First-principles data

Ag₄SO (P-43m) by BLYP → volume 24.1 Å^3/atom
ordered YSc₀.₅Al₀.₅N₂ (R-3m) by LDA → length of lattice vector a 3.225 Å, length of lattice vector c 31.23 Å